We ran r2SCAN on Zr2NbAl9 (C2/m) and found that its mean distance between the zirconium site and the 12 closest atoms is 2.894 angstrom.